First-principles data

HSE06+BSE run on YSeI [Pmmn, orthorhombic] finished: index of refraction at 589 nm (excitons included) = 2.603
HSE06+BSE run on orthorhombic ZnGeN₂ finished: index of refraction at 589 nm (excitons included) = 2.445; vs lab value: ZnGeN2 (Pna21): refractive index 2.34 (film, at 632.8 nm, in the basal plane, TM guided mode, assumed to be n_y)
HSE06+BSE run on ordered Hf₀.₅Zr₀.₅O₂ [Pmn2₁, orthorhombic] finished: index of refraction at 589 nm (excitons included) = 2.420
HSE06+BSE run on B8 MgTe finished: index of refraction at 589 nm (excitons included) = 3.457